Simulation summary

According to r2SCAN with half a core hole, an O atom (of a hydroxyl; neighbours In at 2.23 Å (which has 6 O), In at 2.28 Å (6 O), In at 2.29 Å (6 O); H at 0.986 Å; 0.99 Å from the defect) at interstitial H (charge +1; as a hydroxyl; nearest metals In at 2.9 Å, In at 2.9 Å, In at 2.9 Å, In at 3.1 Å and In at 3.1 Å) in In2O3 with an amorphous structure (remark: such values missed their lab check; a learned potential made the glass) has a shift of the onset of the O K-edge absorption (relative to the same atom without the defect) of 2.62 eV and a shift of the centroid of the O K-edge absorption (relative to the same atom without the defect) of 1.70 eV.
At the r2SCAN with a full core hole level, an O atom (neighbours Zn at 1.99 Å (which has 3 O), Zn at 2.05 Å (3 O), In at 2.16 Å (5 O), In at 2.17 Å (5 O); 2.8 Å from the defect) at an O vacancy (charge 0; the missing O was bonded to 1 In and 3 Zn; nearest metals Zn at 1.6 Å, In at 1.6 Å, Zn at 2.3 Å, Zn at 3.0 Å and Zn at 3.1 Å) in amorphous InGaZnO4 of low density (4.75 g/cm³) (remark: such values missed their lab check; a learned potential made the glass; includes a lasting rearrangement of the glass) shows a shift of the onset of the O K-edge absorption (relative to the same atom without the defect) of 0.25 eV and a shift of the centroid of the O K-edge absorption (relative to the same atom without the defect) of 0.16 eV.
According to LAK with a full core hole on r2SCAN geometries, an O atom (of a hydroxyl; neighbours Ga at 2.07 Å (which has 5 O), In at 2.23 Å (6 O), In at 2.25 Å (5 O); H at 0.978 Å; 0.98 Å from the defect) at interstitial H (charge +1; as a hydroxyl; nearest metals Ga at 2.5 Å, In at 2.7 Å, Zn at 2.7 Å, In at 2.9 Å and Ga at 2.9 Å) in amorphous In-Ga-Zn-O (In:Ga:Zn = 1:2:1) (remark: such values missed their lab check; a learned potential made the glass) has a shift of the onset of the O K-edge absorption (relative to the same atom without the defect) of 2.16 eV and a shift of the centroid of the O K-edge absorption (relative to the same atom without the defect) of 0.90 eV.
At the LAK with a full core hole on r2SCAN geometries level, an O atom (neighbours Ga at 1.90 Å (which has 6 O), Zn at 1.96 Å (5 O), In at 2.02 Å (5 O); 3.18 Å from the defect) at an O vacancy (charge +2; the missing O was bonded to 3 In and 1 Zn; nearest metals In at 2.4 Å, In at 2.6 Å, Zn at 2.6 Å, In at 2.7 Å and In at 3.3 Å) in amorphous In-Ga-Zn-O (In:Ga:Zn = 4:1:1) (remark: such values missed their lab check; a learned potential made the glass) shows a shift of the onset of the O K-edge absorption (relative to the same atom without the defect) of -0.65 eV and a shift of the centroid of the O K-edge absorption (relative to the same atom without the defect) of 0.73 eV.